Calculated properties

compound	symmetry	case	method	result
Cs3MgTiBr9	P6_322, No. 182	wavelength: 589	HSE06 with independent particles	linear absorption coefficient at a wavelength of 589 nm from HSE06 hybrid-functional bands 0 per μm; ion-clamped IPA dielectric constant computed on HSE06 bands 3.57; Abbe value based on the HSE06 electronic structure 8.1
Sn16Te7O40	P1, No. 1	(001) face	r²SCAN+rVV10	surface energy σ 0.1 J m⁻²